Simulation summary

gamma-Cu3Sn by DFT (r2SCAN) -> DOS at the Fermi level (SOC included) 0.21 per eV per atom
Cs2PbICl3 (I4mm) by hybrid DFT (HSE06) -> computed energy gap 3.26 eV
Cs2Pt3S4 (Fmmm) by hybrid DFT (HSE06) -> computed energy gap 2.61 eV
NH4CsF2 (Pnma) by r2SCAN shifted to the HSE06 gap -> n(0) 1.46, high-frequency dielectric constant 2.13, optical constant n at 589 nm 1.47, birefringence in the long-wavelength limit 0.013, birefringence at 589 nm 0.014, Abbe number V_d 84
Ca4SnP (P4/mmm) by DFT (r2SCAN) -> avg. Bader charge (Ca) 1.32 e, avg. Bader charge (Sn) -2.83 e, avg. Bader charge (P) -2.44 e
MgAlCrS4 (Imma) by DFT (r2SCAN) -> main component V_zz of the EFG tensor at Mg 0.57 ×10²¹ V/m², asymmetry parameter of the electric field gradient at Mg 0.69, size of the Mg NMR quadrupolar coupling C_Q 2.73 MHz, highest NQR transition frequency for Mg 0.761 MHz, main component V_zz of the EFG tensor at Al -0.77 ×10²¹ V/m², asymmetry parameter of the electric field gradient at Al 0.96
LiPdH2F8 (P-1) by r2SCAN+rVV10 -> minimum hydrogen–fluorine bond distance d_min 0.95 Å, minimum palladium–fluorine bond distance d_min 1.85 Å, minimum lithium–fluorine bond distance d_min 1.93 Å
K3Mn2InCl9 (P-3m1) by hybrid DFT (HSE06) -> computed minimum direct energy gap 0.79 eV
NiAlW2O8 (P1) by r2SCAN+U -> max. atomic-sphere spin moment m_s 1.66 μ_B
SrYIn2 (P4/mmm) by DFT (r2SCAN) -> main component V_zz of the EFG tensor at In -3.85 ×10²¹ V/m², asymmetry parameter of the electric field gradient at In 0.59, size of the In NMR quadrupolar coupling C_Q 71.8 MHz, highest NQR transition frequency for In 11.6 MHz
Cs2AuNbS4 (Fddd) by r2SCAN+rVV10 -> computed minimum direct energy gap 2.11 eV, computed band gap including spin-orbit coupling 1.91 eV
CuPtCrO6 (C2/c) by r2SCAN+U -> mean Cu Bader volume 8.9 Å^3, mean Pt Bader volume 11.6 Å^3, mean Cr Bader volume 6.5 Å^3, mean O Bader volume 10.8 Å^3
Zr2Ru (I4/mmm) by DFT (r2SCAN) -> enthalpy of formation -0.44 eV per atom
Co2Al3Si (Fd-3m) by DFT (r2SCAN) -> ε′(633 nm) 2.8, absorptive part ε_2 of the complex permittivity for 633 nm light 20
Mg2Zr5O12 (P-1) by hybrid DFT (HSE06) -> computed energy gap 5.70 eV
(C2H5N4)(NO3) (Cc) by r2SCAN+rVV10 -> electron effective mass along the a axis 4.7 mₑ, m_e* along b 5.4 mₑ